First-principles data

| crystal | system | functional | remark | result |
|---|---|---|---|---|
| amorphous SiO$_{2}$ with 1.4 × 10¹⁴ free OH groups/cm² | etch step (*O)2Si(OH)2 + H2O(g) → (*O)Si(OH)3 + *OH (H2O breaking the Si-O back bond; once the site has reacted with 1 H2O), at the silicon atom originally bound to oxygen at 1.61, 1.62, 1.63 and 1.63 Å, with the 1.63 Å bond being cleaved, 1.45 nm² slab model | r2SCAN+rVV10 | one patch of a glass that a learned potential made; one site of one small amorphous model; the surface is metastable, as it has a lower form | ZPE correction to the activation energy from the adsorbed state -0.07 eV; zero-point energy correction to the TS energy with respect to the isolated reactants 0.05 eV; ZPE(adsorbed reactant state) − ZPE(separated reactants) 0.11 eV; zero-point energy difference, product minus isolated reactants 0.09 eV |
| slab of Ge(111) whose top-layer atoms are each capped with one H | etch step (*Ge)SiH2F + HF(g) + H2O(g) → *GeH + H2O(g) + SiH2F2(g) (HF breaking the last Si-Ge back bond, with H2O as the proton's relay), 1.25 nm² supercell | r2SCAN+rVV10 | - | ZPE correction to the activation energy from the adsorbed state 0.01 eV; zero-point energy correction to the TS energy with respect to the isolated reactants 0.18 eV; ΔE$_{ZPE}$ (coadsorption of both molecules, before reaction) 0.17 eV; zero-point energy correction to the reaction energy from separated reactants to separated products 0.02 eV |